First-principles data

With HSE06+BSE, we obtain for Sr2GeSiN4 in I-4, tetragonal (on the lattice of Ca2GeSiN4) an E_b (lowest direct exciton) of 0.552 eV, an E_opt (first bright exciton) of 4.769 eV and an index of refraction n at a wavelength of 589 nm accounting for electron-hole attraction of 2.316.

With r²SCAN, we obtain for MgGa2Se2Te2 in C2, monoclinic (+2% biaxial strain in the (100) plane, other dimensions held) a lowest zone-center optical phonon frequency (negative if imaginary) of 62.52 cm⁻¹, a one-third of the trace of the high-frequency dielectric tensor of 6.618 and a direction-averaged n(0) of 2.572.

Calculations on V8Rh in I4/mmm, tetragonal (+2.4% uniaxial strain along [001]) with HSEsol yield a calculated electronic band gap of 0.0 eV.

With GGA-PBEsol, we obtain for thortveitite-type Lu2Si2O7 (at 8 GPa) a total (electronic + ionic) dielectric constant of 9.

Calculations on Rh2AgIn3 in P4/mmm, tetragonal with HSE yield a bulk elastic modulus of 107 GPa.

With DFT-LDA, we obtain for CdMg3Se4 in R-3m a calculated minimum vertical band gap of 1.145 eV.

With MS-PBEl, we obtain for SnGe2Sb2Te6 in R3m (at 4 GPa) a density of electronic states g(E) within roughly 0.4 eV on either side of the Fermi level of 0.277 states/eV per atom.

Calculations on stannite Cu2CdGeS4 with DFT-LDA (remark: doubtful: it includes the strain energy of another functional's geometry) yield an E_form of -0.5 eV per atom.

With DFT-LDA, we obtain for CdBeZn2S4 in P3m1 a hole effective mass (harmonic mean over directions) of 0.539 m_0.

Calculations on MgZn3Te3Se in Amm2 with r²SCAN yield a CBM effective mass of 0.13 m_0.

With DFT-LDA, we obtain for RbKCaO2 in I4mm, tetragonal (remark: without LO-TO splitting) a highest Γ-point phonon frequency of 519 cm⁻¹.

With HISS, we obtain for NbCu in P4/mmm, tetragonal a mean atomic volume of 15 Å^3/atom.

With HSE, we obtain for Pd2InSn in P4/mmm a calculated electronic band gap of 0.0 eV.

Calculations on AgCuSc2Se4 in I-42m with PET-MAD-S 1.6+D3(BJ) (machine-learned potential) yield a bulk elastic modulus of 59 GPa.

With PET-OMat-S (machine-learned potential), we obtain for BaCo2Sb2 in Fmmm, orthorhombic a mean atomic volume of 23 Å^3/atom.

With BLYP, we obtain for CaPtAu2 in P4/mmm, tetragonal a lowest zone-center optical phonon frequency (negative if imaginary) of 77.83 cm⁻¹.